First-principles data

Formula; Case; Functional; Remark; Initial-state part of the C 1s shift (relative to C bonded to O and Co in gaseous CoCp(CO)2) [eV]
fluorinated (-111) surface of monoclinic HfO2 with 18.3 F atoms per nm²; "C atom (bonded to O and Co; C-O 1.18 Å, C-Co 1.67 Å) of intact adsorbed CoCp(CO)2, adsorption density 0.76 nm⁻²"; r2SCAN ΔSCF on r2SCAN+rVV10 geometries; "not checked against measurements; the surface is metastable, as it has a lower form; a bond of the surface opens"; 1.65